formula & symmetry & case & theory & remark & density of states within about 0.2 eV of the Fermi level [states/eV per atom] \\
\hline
trigonal Bi₂Zn & No. 164 & +5.4% shear deformation between [1-100] and [0001] & TPSS & doubtful: the cells may differ in a second way, such as a distortion that only some of them made, so their differences needn't come from the stated change & 0.400 \\